Simulation summary

Q: What does DFT (r2SCAN) give for P42/nmc tetragonal HfO2, Mg on 6.25% of cation sites, compensating O vacancies on 3.12% of O sites (-2% biaxial strain relative to the polar phase's (001) plane, lowest-energy orientation for this phase, one Hf30Mg2O62 SQS cell) (remark: not checked against measurements; the tetragonal cell is distorted, and is tetragonal only on average)?
A: The calculated band gap (counting any defect levels) is 4.80 eV.

Q: What does BEEF-vdW on rev-vdW-DF2 geometries give for an ordered monolayer of the sulfonic acid C12H26O3S (R-SO3H → RSO3* + ½ H2, R = dodecyl) on bare Pt(111) surface (remark: this kind of calculation missed its lab check; at one density or more, includes a rearrangement of the surface)?
A: The packing density with the lowest energy per molecule (out of 3.75, 4.28 and 5) is 3.75 molecules/nm².